Calculated properties

Formula; Space group; Case; Theory; Remark; Result
niobium disilicide (NbSi2); #180; indium-for-niobium substitution (InNb); r2SCAN; -; "Bader charge on In 0.53 e; μ(In) 0 μB; trace of the relaxation volume tensor 7.5 Å³; minimum In-Si distance 2.72 Å; minimum In-Nb distance 3.23 Å"
gallium nitride (GaN); -; pair made of an indium-for-gallium substitution and a fluorine-for-nitrogen substitution (InGa–FN), charge +1, spin 1/2, about Cs symmetry, nucleus: Ga with 4 N at 1.93 to 1.97 Å, 5.52 Å from the atom with the most spin, mean of 2 alike; DD-PBE0 on HSE06 geometries; "this charge is never the stable one; the isotropic part lacks core polarization"; "A_iso(⁶⁹Ga) 22.2 MHz; Ga-69 dipolar hyperfine constant A_dip (A∥ = A_iso + 2A_dip) 1.14 MHz"